DFT results

| compound | space group | method | result |
|---|---|---|---|
| SmTiGe | P4/nmm | r²SCAN | Sm site magnetic moment without 4f moments 0.18 μ_B; Ti site magnetic moment without 4f moments 0.74 μ_B; Ge site magnetic moment without 4f moments -0.05 μ_B |
| Ho₆RhBi₂ | P-62m | r2SCAN+rVV10 | Rh site magnetic moment without 4f moments 0.16 μ_B |
| PrGa | Cmcm | r²SCAN | Pr site magnetic moment without 4f moments 0.09 μ_B |
| LiNd₂Si₂ | P4/mbm | r²SCAN | Li site magnetic moment without 4f moments 0.08 μ_B; Nd site magnetic moment without 4f moments 0.10 μ_B |
| DyMnO₃ | Pnma | r2SCAN+U | Mn site magnetic moment without 4f moments 3.34 μ_B |
| quadruple perovskite HoCu₃Mn₄O₁₂ | - | r2SCAN+U | Cu site magnetic moment without 4f moments -0.67 μ_B; Mn site magnetic moment without 4f moments 2.87 μ_B; O site magnetic moment without 4f moments -0.09 μ_B |
| 6H-Ba₃SmIr₂O₉ | - | r²SCAN | Ir site magnetic moment without 4f moments 0.18 μ_B |
| TbCu(SO₄)(OH)₃ | Pnma | r2SCAN+U | Cu site magnetic moment without 4f moments 0.73 μ_B |
| Ho6Mn23 | Fm-3m | r²SCAN | Ho site magnetic moment without 4f moments 0.13 μ_B |
| TbCrO₄ | I4₁22 | r2SCAN+U | Cr site magnetic moment without 4f moments 0.80 μ_B |
| Tm₆Mn₂₃ | Fm-3m | r²SCAN | Tm site magnetic moment without 4f moments 0.13 μ_B |
| Sm₅Pt₂O₁₂ | C2/m | r²SCAN | Pt site magnetic moment without 4f moments 0.18 μ_B |
| Tb2NiMnO6 | P21/c | r2SCAN+U | Ni site magnetic moment without 4f moments 1.65 μ_B; Mn site magnetic moment without 4f moments 2.71 μ_B |
| TmFe₄Ge₂ | P4₂/mnm | r²SCAN | Tm site magnetic moment without 4f moments -0.14 μ_B; Fe site magnetic moment without 4f moments 2.67 μ_B; Ge site magnetic moment without 4f moments -0.07 μ_B |
| SmMn(SeO3)2Cl | P-1 | r2SCAN+U | Mn site magnetic moment without 4f moments 4.25 μ_B; Cl site magnetic moment without 4f moments 0.04 μ_B |
| TmCrO₄ | I4₁22 | r2SCAN+U | Cr site magnetic moment without 4f moments 0.81 μ_B |
| TmFe2B2 | I4/mmm | r²SCAN | Tm site magnetic moment without 4f moments -0.06 μ_B; Fe site magnetic moment without 4f moments 1.85 μ_B; B site magnetic moment without 4f moments -0.14 μ_B |
| Nd6IrBr10 | P-1 | r2SCAN+rVV10 | Ir site magnetic moment without 4f moments -0.04 μ_B |
| Sr₂DyMoO₆ | P2₁/c | r2SCAN+U | Mo site magnetic moment without 4f moments 0.54 μ_B |
| SmFeB4 | Pbam | r²SCAN | Fe site magnetic moment without 4f moments 1.78 μ_B |
| Rb2Ho2PaSe6 | C2/m | r2SCAN+rVV10 | Pa site magnetic moment without 4f moments 0.97 μ_B |
| Cs2Nd2PaS6 | C2/m | r2SCAN+rVV10 | Pa site magnetic moment without 4f moments 0.89 μ_B |